Computed values

CH3CH2I* on hfac-precovered Ru(0001) (1.3 hfac/nm²), 1.59 nm² cell, hfac: hexafluoroacetylacetonate | rev-vdW-DF2 | q_ads (Bader) 0.28 e | adsorption-induced work function change -0.56 eV | highest harmonic wavenumber of the adsorbate 3059 cm-1